Crystal  Symmetry  Method  Shear modulus (VRH average) [GPa]  Young's modulus (Voigt–Reuss–Hill average) [GPa]  Largest normal-mode wavenumber at the simulation cell's Brillouin-zone center [cm-1]  E_mix (ref. CrGeO4 and VGeO4, both I41md) [meV per atom]  Poisson's ratio (Voigt–Reuss–Hill average)  Polycrystalline longitudinal sound velocity [km/s]
orthorhombic Cr1 Ge2 O8 V1  Imm2  MACE-MPA-0 (machine-learned potential)  101.0  258.4  783.0  -37.18  0.279  7.978